{"formula": "Fe₄Na₃O₈", "sg": "R-3m, #166", "xc": "DFT (r2SCAN)", "net magnetic moment μ [μB per atom]": 0.07}
{"formula": "HfMn₂Rh₃", "sg": "P-3m1, #164", "xc": "DFT (r2SCAN)", "net magnetic moment μ [μB per atom]": 1.53}